With r²SCAN, we obtain for Mn$_{5}$Fe$_{5}$Ga$_{2}$ [C2/m, #12] a volume of 13.0 Å³ per atom. With HSE06, we obtain for chalcopyrite BeGeAs$_{2}$ a theoretical lowest direct bandgap of 1.69 eV, a calculated density of 4.87 g/cm^3 and an energy above the convex hull of competing phases of -63 meV per atom. With r²SCAN, we obtain for ZrNbNi$_{6}$ [Pmm2, #25] a heat of formation of -0.33 eV per atom. Calculations on a neutral vacant O site (Va$_\text{O}$) in yttrium aluminium monoclinic (YAM) (O-rich) with r²SCAN yield an E$_{f}$ of 6.09 eV. Calculations on tetraarsenic trisulfide (As$_{4}$S$_{3}$) [R$\bar{3}$m, #166] with r2SCAN+D4 yield a theoretical bandgap energy of 0.26 eV. Calculations on Dy$_{2}$BiFeO$_{7}$ [Imma, #74] with r2SCAN+U yield a volume of 12.7 Å³ per atom. With r²SCAN, we obtain for stannite silver zinc tin sulfide a high-frequency dielectric constant ε$_{∞}$ (r2SCAN) of 6.93. With r2SCAN+rVV10, we obtain for ZnIn$_{4}$P$_{4}$S [R3m, #160] a calculated density of 4.63 g/cm^3, an energy above the convex hull of competing phases of 38 meV per atom and an atomization energy per atom of 3.39 eV per atom. Calculations on Fe$_{5}$Co$_{4}$ [I4/mmm, #139] with r²SCAN yield a net magnetization of 2.39 Bohr magnetons per atom. With r²SCAN, we obtain for a neutral O vacancy in La2NiO4 [P42/ncm] a vacancy-induced change in total magnetic moment of 0.00 μB. Calculations on LiMgPdSb(100) [F$\bar{4}$3m, #216] with GGA-PBEsol yield a surface energy σ of 0.73 J m⁻². Calculations on ordered CuIn$_{0.125}$Ga$_{0.875}$O$_{2}$ [P1, #1] (gap: HSE06, wavelength: 589, thickness: 500) with r²SCAN yield a theoretical Kane energy at the minimum direct band gap of 0.02 eV. Calculations on VMo$_{5}$ [Cmmm, #65] with r²SCAN yield a heat of formation of -0.08 eV per atom. Calculations on Zr$_{2}$TiC$_{2}$ [C2/m, #12] with r²SCAN yield a net magnetization of 0.00 Bohr magnetons per atom. With r2SCAN+rVV10, we obtain for Zr$_{5}$Pb$_{3}$(10$\bar{1}$2) [P6$_{3}$/mcm, #193] a surface energy σ of 1.60 J m⁻². With r2SCAN+rVV10, we obtain for a (100)-oriented surface of Ag2HgSnTe2Se2 [C2] an electron affinity at the semilocal level of 4.85 eV and an ionization potential (semilocal DFT) of 4.97 eV. With r2SCAN+rVV10, we obtain for Bi$_{3}$InSe$_{6}$(10$\bar{1}$7) [R3m, #160] a surface energy σ of 0.48 J m⁻². With HSE06, we obtain for Bi4O4S3 [Amm2] a theoretical bandgap energy of 2.01 eV. Calculations on Sr$_{3}$Ga$_{2}$O$_{6}$ [P2$_{1}$/c, #14] with HSEsol yield a theoretical bandgap energy of 4.56 eV. As measured, Cu2ZnGeS4 (I-42m) has a band gap of 2.25 eV (stannite, 300 K, direct). Calculations on stannite copper zinc germanium sulfide with HSE06 yield a theoretical lowest direct bandgap of 1.64 eV and a theoretical band-gap energy (incl. SOC) of 1.63 eV. Calculations on LaSc$_{2}$N$_{3}$ [P$\bar{3}$m1, #164] with the study of doping limits (r2SCAN, against HSE06's band edges) yield an n-type doping limit below the conduction band minimum of -1.21 eV. Calculations on YPdGa$_{2}$ [Cmcm, #63] with r²SCAN yield a heat of formation of -0.86 eV per atom. Calculations on In$_{3}$AsP$_{2}$ [Cc, #9] with r2SCAN+rVV10 yield a bulk modulus of 67 GPa. Calculations on Ag24TeS7F8 [R3] with HSE06 yield a theoretical bandgap energy of 0.84 eV. Calculations on Sn$_{8}$Ge$_{15}$RuO$_{48}$ [P1, #1] with r²SCAN yield a heat of formation of -1.70 eV per atom. Calculations on ZrRhGa [P-62m] with r²SCAN yield a calculated density of 8.63 g/cm^3, an energy above the convex hull of competing phases of -27 meV per atom, an atomization energy per atom of 5.56 eV per atom and a DOS at the Fermi level of 0.51 per eV per atom. Calculations on LiTaO$_{2}$(0001) [P6$_{3}$/mmc, #194] with r2SCAN+rVV10 (remark: may be polar) yield a surface energy σ of 2.38 J m⁻². Calculations on a neutral vacant Se site (Va$_\text{Se}$) in Cs$_{3}$Bi$_{7}$Se$_{12}$ [Cm, #8] (Se-rich) with r2SCAN+rVV10 yield an E$_{f}$ of 1.91 eV. Calculations on SrBi$_{2}$Te$_{4}$ [R$\bar{3}$m, #166] with HSE06+D3 yield a theoretical bandgap energy of 0.96 eV. With r2SCAN+rVV10, we obtain for InAsS$_{4}$ [I$\bar{4}$, #82] an acceptor ionisation energy in the hydrogen-like model of 204.9 meV, an effective acceptor Bohr radius a$_{A}$ of 4.1 Å, a hydrogenic donor binding energy of 172.8 meV, an orbit radius of a donor electron in the hydrogenic model of 4.9 Å and an effective static dielectric constant seen by a point charge of 9.0. Calculations on NbSeS [P-3m1] with r2SCAN+D4 (remark: the magnetic order is undecided) yield a largest local moment of 0.45 μB, a spontaneous magnetization of 0.15 T, a spin polarization ratio at the Fermi energy (absolute value) of 66 % and a ferromagnetic stabilization energy relative to the lowest competing magnetic order of 1 meV per magnetic atom. With r2SCAN+rVV10, we obtain for Sr$_{3}$As$_{4}$ [Fdd2, #43] a calculated density of 4.72 g/cm^3, an energy above the convex hull of competing phases of -11 meV per atom and an atomization energy per atom of 3.75 eV per atom.